Computed values

DFT-HSE06 gives monoclinic AlCs3O3 (P21/c) a calculated smallest direct gap of 3.77 eV and a calculated SOC-corrected band gap of 3.77 eV.
DFT-HSE06 gives CrPaRuO6 (P-31c) a calculated smallest direct gap of 1.68 eV.
DFT-HSE06 gives cubic AmMnSrRaO6 (F-43m) a calculated smallest direct gap of 2.22 eV.
DFT-HSE06 predicts that triclinic C6H14Cl3N2NaO8 (P-1) has a calculated smallest direct gap of 4.47 eV and a calculated SOC-corrected band gap of 4.43 eV.